Computed values

Within CCSD(T)//ωB97X-D3(BJ), gaseous InH3(PMe3) (name: trihydrido(trimethylphosphine)indium) (remark: not checked against measurements; the ion is at best metastable; a dipole-bound anion wouldn't show in this basis) is found to have an adiabatic electron affinity (the anion is in loosely held pieces) of -0.04 eV.

gaseous TiClI (name: chloroiodotitanium) was studied in r²SCAN-D4//ωB97X-D3(BJ) (remark: not checked against measurements; a ground state's spin is unsure), where its adiabatic electron affinity equals 1.58 eV.

Within B2GP-PLYP-D3(BJ)//ωB97X-D3(BJ), gaseous AlMe2(OMe) (name: methoxodimethylaluminium) (remark: not checked against measurements; the ion is at best metastable) is found to have an adiabatic electron affinity of -0.14 eV and an anion vertical detachment energy of 0.66 eV.

gaseous ScCl2(SMe2) (name: dichloro(dimethyl sulfide)scandium) was studied in ωB97M-V//ωB97X-D3(BJ) (remark: not checked against measurements; a ground state's spin is unsure), where its adiabatic electron affinity equals 0.45 eV.

Within B2GP-PLYP-D3(BJ)//ωB97X-D3(BJ), gaseous AuMe3(PMe3) (name: trimethyl(trimethylphosphine)gold) (remark: not checked against measurements; the ion is at best metastable; a dipole-bound anion wouldn't show in this basis) is found to have an adiabatic electron affinity (the anion is in loosely held pieces) of -0.30 eV.

gaseous Al(tBu)3 (name: tris(tert-butyl)aluminium) was studied in PBE0-D3(BJ)//ωB97X-D3(BJ) (remark: not checked against measurements), where its adiabatic electron affinity equals 0.43 eV and its anion vertical detachment energy equals 1.05 eV.

gaseous OiPr (name: isopropoxyl radical) was studied in ωB97M-V//ωB97X-D3(BJ), where its adiabatic electron affinity equals 1.72 eV.

Within PBE0-D3(BJ)//ωB97X-D3(BJ), gaseous HfCp2 (name: bis(cyclopentadienyl)hafnium) (remark: not checked against measurements; a ground state's spin is unsure; more diffuse functions might bind the anion more) is found to have an adiabatic electron affinity of 0.30 eV.

Within PBE0-D3(BJ)//ωB97X-D3(BJ), gaseous SnH3(NEt2) (name: (diethylamido)trihydridotin) (remark: not checked against measurements; the ion is at best metastable) is found to have an adiabatic electron affinity of -0.12 eV and an anion vertical detachment energy of 1.26 eV.

gaseous HfCp2(OH)2 (name: bis(cyclopentadienyl)dihydroxohafnium) was studied in r²SCAN-D4//ωB97X-D3(BJ) (remark: not checked against measurements; more diffuse functions might bind the anion more; the ion is at best metastable), where its adiabatic electron affinity equals -0.37 eV and its anion vertical detachment energy equals 0.32 eV.

gaseous H3PO4 (name: phosphoric acid) was studied in ωB97M-V//ωB97X-D3(BJ) (remark: not checked against measurements; the ion is at best metastable), where its adiabatic electron affinity equals -0.15 eV and its anion vertical detachment energy equals 0.38 eV.

Within CCSD(T)//ωB97X-D3(BJ), gaseous NbBr (name: niobium monobromide) (remark: not checked against measurements; a ground state's spin is unsure) is found to have an adiabatic electron affinity of 1.18 eV and an anion vertical detachment energy of 1.30 eV.